{"compound": "copper", "space_group": "#225", "system": "free-standing 1.24 nm thick (111) film, d = 6 ML, current parallel to [10-1], T = 300 K", "method": "PBEsol on rescaled r2SCAN geometries", "remark": "not checked against measurements", "ballistic conductance per width (Fermi level shifted by -0.2 eV) [G₀/nm]": 18.9, "ballistic conductance per width (Fermi level shifted by -0.1 eV) [G₀/nm]": 19.1, "ballistic conductance per width (Fermi level shifted by +0.1 eV) [G₀/nm]": 19.8, "ballistic conductance per width (Fermi level shifted by +0.2 eV) [G₀/nm]": 20.1}
{"compound": "shorted metal-ferroelectric-metal structure of Pca2_1 Hf0.5Zr0.5O2(001) with W(110) as top and bottom electrodes", "system": "8 cation planes thick, ordered alloy, bcc W strained to fit the film, abrupt single-domain model, polarization counted from cubic fluorite, with 1/2 O removed and 1/2 F added for each outermost cation at its top interface, polarized away from the top interface", "method": "r2SCAN+rVV10", "remark": "not checked against measurements", "shift of the top interface's electron barrier from the stoichiometric interface's [eV]": -0.24}